Task: estimate the HSE06 result for the point defect Ag_Hf in monoclinic hafnium(IV) oxide (space group P21/c) (charge +2, spin 1/2, about C1 symmetry, nucleus: Hf with 7 O at 2.01 to 2.28 Å, 2.2 Å from the atom with the most spin, mean of 2 alike) (remark: the isotropic part lacks core polarization).
Answer: principal ¹⁷⁷Hf hyperfine value (smallest in size) -13.5 MHz, principal ¹⁷⁷Hf hyperfine value (middle in size) -15.2 MHz and principal ¹⁷⁷Hf hyperfine value (largest in size) -16.4 MHz